First-principles data

compound, symmetry, system, theory, remark, "adsorption energy per N atom (against ½ N2, negative if bound, without zero-point energy) [eV]"
TiN, Fm3̄m, "free-standing (100) nanofilm (thickness 1.06 nm), 5-atomic-layer slab, ordered N adsorption on the top side at a coverage of 5.6 × 10¹⁴ atoms/cm²", RPBE on rescaled r2SCAN geometries, not checked against measurements, 1.49